DFT results

Compound; System; Functional; Remark; IR band intensity per simulation cell (electric field along the surface normal) [km/mol]
OH-terminated α-cristobalite SiO2(101) with 4.9 single Si-OH groups per nm²; band of the bend of OH bonded to Hf and Si (one mode per cell) at the reacting site after the step Hf-O-H* + GaMe3 → Hf-O-GaMe2* + CH4 (earlier: HfCl4 binds at O-H and loses Cl as HCl, then H2O replaces the grafted group's Cl with OH, releasing HCl (three times)), 1.6 nm² supercell; r²SCAN+rVV10; "not checked against measurements; the product may have lower forms"; 16